Compound & Case & Functional & Remark & Distance from H to the nearest host atom [Å] & Coordination number of H \\
\hline
an extra H atom in amorphous Ru80P20 & mean over cells, at the most stable site & DFT (r2SCAN) & a learned potential made the glass & 1.81 & 4 \\
one additional H atom incorporated in an amorphous Ta4N matrix & averaged over amorphous models, bottleneck saddle of the minimum-barrier percolation path & DFT (r2SCAN) & a learned potential made the glass & 1.84 & 3.3 \\